[DFT (PBEsol)] CsNbO3 (P4mm): total (electronic + ionic) dielectric constant = 29.9